First-principles data

r²SCAN+U gives Mg3V2O5 (C2/m) an atomic volume of 10 Å3/atom.
r²SCAN+rVV10 gives ordered Mg1.5Zn0.5Co (Fd-3m, cubic) an atomic volume of 16 Å3/atom.